Calculated properties

| crystal | system | functional | remark | surface-normal component of the infrared intensity per cell [km/mol] |
|---|---|---|---|---|
| amorphous SiO2 with 4.1 OH per nm² | band of the bend of OH bonded to Si (the highest in wavenumber of 3 such; one mode per cell) at the reacting site before the step O-H* + SiMe3Cl → O-SiMe3* + HCl, 1.5 nm² cell | r²SCAN+rVV10 | not checked against measurements; one small patch, and a learned potential made the glass | 8.9 |